formula	space group	system	method	remark	result
monoclinic SnGeSiO6	P2, No. 3	-	DFT (PBE)	-	E_form -1.87 eV per atom
orthorhombic Hf3Co2Si3	Cmcm, No. 63	-1% (001) biaxial strain	PET-MAD-S 1.6 (machine-learned potential)	-	E_strain 3.246 meV atom⁻¹; avg. in-plane stress (+ = tension) -3.520 GPa
cubic CsPbBr3	Pm-3m	-1.6% uniaxial strain along [111]	DFT (PBEsol)	-	E_strain 0.410 meV atom⁻¹; uniaxial stress (tension positive) -0.182 GPa
wurtzite SiGe	P63mc, No. 186	ε_[1-100] = -2.25%, uniaxial	GFN1-xTB (tight binding)	-	lowest optical-branch frequency at the BZ center (negative for an imaginary mode) 61.39 cm-1
orthorhombic BaCaTi2O6	Pmm2, No. 25	ε_[010] = +3%, uniaxial	MACE-MPA-0 (machine-learned potential)	-	V/N 12.9 A^3/atom
orthorhombic Rb2PtS2	Immm, No. 71	ε_[100] = -3.6%, uniaxial	DFT (PBE)	without LO-TO splitting	top zone-centre optical mode 337 cm-1
monoclinic SnSi2Ge3	Cm, No. 8	50% unlike-species pairs, Cm ordering	PET-MAD-S 1.6 (machine-learned potential)	-	E_form 0.05 eV per atom
cubic titanium orthosilicate	F-43m, No. 216	relaxed from I-4	r2SCANh	-	calculated bandgap 5.49 eV
trigonal CaGeMoO6	P312, No. 149	-	PET-MAD-S 1.6 (machine-learned potential)	-	V/N 12.3 A^3/atom
monoclinic diiodine pentoxide	P21/c, No. 14	-	DFT (PBEsol)	-	conduction-band effective mass 0.77 mₑ
HfTiC2	C2/m	+3.6% biaxial strain in the (100) plane	PET-OMAD-S (machine-learned potential)	-	E_strain 40.47 meV atom⁻¹; avg. in-plane stress (+ = tension) 15.88 GPa
orthorhombic LiGeNO	Pca21, No. 29	in the LiSiNO lattice	PBE+D3(BJ)	-	calculated bandgap 3.79 eV
orthorhombic Ga2AsCl	Pmn21, No. 31	-	DFT (PBEsol)	doubtful	conduction-band effective mass 0.43 mₑ
trigonal Hg2SSe	P3m1, No. 156	-2% (0001) biaxial strain	DFT (PBE)	-	unit-cell parameter a 4.250 angstrom; c 7.221 angstrom; volumetric mass density 7.531 g/cc; mean nearest-neighbour distance 2.610 angstrom; shortest Se–X distance (X in the first shell) 2.675 angstrom; longest Se–X distance (X = first-shell neighbor) 2.702 angstrom
trigonal Nb4S5Se3	P3m1, No. 156	+3% (0001) biaxial strain	LDA (VWN)	doubtful	DOS near EF (about ±0.4 eV) 0.730 states/eV per atom
rhombohedral Li4Pd2AgAl	R-3m, No. 166	-	DFT (PBEsol)	-	DOS near EF (about ±0.2 eV) 0.318 states/eV per atom